r2SCAN ΔSCF on HSE06 geometries predicts that an O atom (bonded to 1 Si at 1.63 Å and 1 Hf at 1.97 Å with an angle of 137°; bonded to the added Hf; 2.4 Å into the amorphous SiO2 from the interface) at interstitial Hf (charge +2; 1.0 Å into the amorphous SiO2 from the interface) in a stack of monoclinic HfO2(001) film on an amorphous SiO2 substrate (remark: atoms' shifts narrowly missed their lab check; one small model of the interface; includes a wider rearrangement of the stack; atoms move off their sites; includes this model's interface dipole) has a core-level O 1s binding-energy shift (relative to the mean line inside the monoclinic HfO2 without the defect) of 1.10 eV. r2SCAN-D4//ωB97X-D3(BJ) gives the gas-phase dissociative ionization e⁻ + SnH3(SMe) → SnH3⁺ + SMe + 2 e⁻ (remark: not checked against measurements) a thermochemical threshold energy at 0 K of 10.51 eV. PBE0-D3(BJ) on r2SCAN+rVV10 geometries gives one H2 molecule in amorphous Si28B6P4O75 (BPSG, 3 B : 2 P : 14 Si) (most stable location in one simulation box, center-to-nearest-atom distance in undisturbed glass: 2.98 Å, shortest contact: H···O 2.73 Å) (remark: not checked against measurements; the glass is a bond-switching model) a solution energy (from the free gas, negative if bound) of -0.14 eV. HSE06 on r2SCAN geometries predicts that an O atom (bonded to 1 In, 1 Ga and 1 Zn at 1.79 to 2.16 Å) in amorphous form of InGaZnO4 (defect-free, melt-quenched sample 5) (remark: such values missed their lab check; a learned potential made the glass) has a quadrupole coupling C_Q of ¹⁷O of 5.18 MHz. HSE06 on r2SCAN geometries predicts that a Zn atom (bonded to 4 O at 1.95 to 2.02 Å) in amorphous ternary oxide containing indium and zinc in a mole ratio of 1 to 2 (defect-free, melt-quenched sample 1) (remark: such values missed their lab check; a learned potential made the glass) has a quadrupole coupling C_Q of ⁶⁷Zn of 15.8 MHz. r2SCAN gives the Σ13 (111) twist grain boundary in fcc Cu a shortest Cu-Cu distance of 2.34 Å. r2SCAN gives an O atom (bonded to 2 In and 1 Ga; 2.80 Å from the defect) at an O vacancy holding one H (charge -1; as H on metal; the missing O was bonded to 4 In; nearest metals In at 2.0 Å, In at 2.1 Å, In at 2.2 Å, In at 2.8 Å and Ga at 3.3 Å) in amorphous In-Ga oxide (In:Ga = 1:2) (remark: such values missed their lab check; a learned potential made the glass; metals trap two of the electrons, and in HSE06 such forms are almost never as stable as charge +1) a quadrupole coupling C_Q of ¹⁷O of 5.52 MHz and a field-gradient asymmetry η of 0.10. PBEsol ΔSCF on r2SCAN geometries predicts that the point defect B(N) in BN in F-43m, no. 216 (charge +2, atom: N with 4 B at 1.49 to 1.64 Å, 2.5 Å from the defect) (remark: such values missed their lab check; less sure, as charge may have moved towards the hole) has a core-level N 1s binding-energy shift (relative to the perfect crystal) of 1.44 eV.